DFT results

- orthorhombic ordered Ba0.5Ca0.5Se3 [Amm2]: HSE12s (remark: doubtful: the cell and its end members may not have kept one structure) mixing energy relative to BaSe3 and CaSe3 in the Cmcm structure 23.18 meV atom⁻¹